Calculated properties

We ran DFT-PBEsol on BaSrTa2N2O4 (space group I4mm) (remark: doubtful) and found that its static permittivity is 49.
We ran DFT-PBEsol on Ba₃Ga₃Ge₂SbO₁₄ (space group P321, no. 150) and found that its static permittivity is 12.
When Rb2AcYS4 (space group P2/m) is calculated with DFT-PBEsol, the static permittivity is 13.
When stannite Ag₂ZnSiS₄ is calculated with DFT-r2SCAN, the static permittivity is 9.
We ran DFT-r2SCAN on Rb2PdSe2 (space group Immm) and found that its static permittivity is 9.
We ran DFT-r2SCAN on CsCdInBr₂Cl₄ (space group C2, no. 5) (fixed CsZnInBr₂Cl₄ cell) and found that its static permittivity is 6.
When CsNaPH (space group P3m1, no. 156) (at 2 gigapascals) is calculated with PBEsol+D4, the static permittivity is 9.
When Ba2Ag2O3 (space group C2/m) is calculated with DFT-PBEsol, the static permittivity is 11.
We ran DFT (LDA) on K₄AuCl₃ (space group Pm-3m, no. 221) and found that its static permittivity is 5.
We ran DFT-PBEsol on Rb2MgZnSTe2 (space group Cm) and found that its static permittivity is 10.
When KCuCl₂ (space group R-3m, no. 166) (under biaxial strain of +2% in the (0001) plane) is calculated with DFT-r2SCAN, the static permittivity is 3.
When GaAlN2 (space group R3m) (-1% biaxial strain in the (10-10) plane) is calculated with DFT-PBEsol, the static permittivity is 9.
We ran DFT-PBEsol on K2InGaH4 (space group Amm2) (remark: doubtful) and found that its static permittivity is 10.
We ran DFT-r2SCAN on cubic cerium dioxide and found that its static permittivity is 29. Experiment gives it a static permittivity of 26 (bulk).
When CuAlGaS₃Br (space group Cm, no. 8) is calculated with DFT-r2SCAN, the static permittivity is 8.
When SrCa₅O₆ (space group C2/m, no. 12) is calculated with DFT-PBEsol, the static permittivity is 17.